Simulation summary

| crystal | symmetry | system | functional | remark | result |
|---|---|---|---|---|---|
| monoclinic Zr6N5 | C2/m | - | PET-MAD-S 1.6 (machine-learned potential) | without LO-TO splitting | highest zone-center phonon 539 cm⁻¹ |
| YbAuSb | - | (10-10)-oriented slab, with a thickness of about 8 Å | LDA | 4f levels left out | theoretical band gap 0.00 eV |